With PET-OMat-S (machine-learned potential), we obtain for Ac<sub>2</sub>SeSBr<sub>2</sub> in P-4m2 a c<sub>44</sub> of 7.23 GPa, a polycrystalline Poisson's ratio ν (Hill average) of 0.372, a polycrystalline P-wave velocity of 3.157 km s⁻¹, a v<sub>t</sub> (polycrystal) of 1.425 km s⁻¹ and a Debye temperature from elastic constants of 148.4 K.